Simulation summary

Calculations on In₃Te₄ (C2/m, no. 12) with r²SCAN+rVV10 yield a calculated band gap of 0.00 eV.

Calculations on ordered Ba₀.₅Ca₀.₅Mg₅ (Pmmm, no. 47) with r2SCAN yield a mean Bader charge (Ba) of 1.05 e, a mean Bader charge (Ca) of 1.32 e and a mean Bader charge (Mg) of -0.24 e.

With r²SCAN+rVV10, we obtain for Ag₂Br₆Cs₃ (I4/mmm, no. 139) a states at the Fermi level per eV per atom of its element (Ag 4d) of 0.24 and a states at the Fermi level per eV per atom of its element (Br 4p) of 0.16.

With r²SCAN+rVV10, we obtain for Cs₄HITe (I4mm, no. 107) a formation energy of -1.13 eV/atom.

With r2SCAN, we obtain for alpha-molybdenum monoboride an elastic constant (C11) of 583 GPa, an elastic constant (C12) of 202 GPa, an elastic constant (C13) of 196 GPa, an elastic constant (C33) of 580 GPa, an elastic constant (C44) of 226 GPa and an elastic constant (C66) of 255 GPa.

Calculations on Cu₃YZn₂ (Cmmm, no. 65) with r2SCAN yield an elastic constant (C44) of 56.5 GPa, an elastic constant (C55) of 45.8 GPa and an elastic constant (C66) of 46.4 GPa.

With r²SCAN+rVV10, we obtain for GeHgSe (P3m1, no. 156) an elastic constant (C11) of 54.2 GPa, an elastic constant (C12) of 16.2 GPa, an elastic constant (C13) of 16.9 GPa, an elastic constant (C33) of 20.9 GPa, an elastic constant (C44) of 2.2 GPa and an elastic constant (C14) of -3.4 GPa.

Calculations on Ba₂MnTe₅Y (Cmc2₁, no. 36) with r²SCAN+rVV10 yield a states at the Fermi level of 0.33 per eV per atom.

Calculations on KTe2O6 (C2/m) with r2SCAN yield an electron density of states mass of 1.2 m_e, an effective density of conduction states at 300 K of 3.4e+19 per cm³, a distance to the next conduction band of 0.69 eV, a hole mass of 5.5 m_e, a hole density of states mass of 6.7 m_e and an effective density of valence states at 300 K of 4.4e+20 per cm³.

With r2SCAN, we obtain for BaAu2 (P6/mmm) a nearest neighbours (Au–Au) of 2.79 Å and a nearest neighbours (Ba–Au) of 3.49 Å.

Calculations on NaMgAl(SO4)3 (R3c) with r2SCAN yield a mean Bader charge (Na) of 0.91 e, a mean Bader charge (Mg) of 1.79 e, a mean Bader charge (Al) of 2.64 e, a mean Bader charge (S) of 4.17 e and a mean Bader charge (O) of -1.49 e.

Calculations on Y4C2BiS (P-6m2) with r2SCAN yield a permittivity at 633 nm (ε1) of 4.9 and a permittivity at 633 nm (ε2) of 9.4.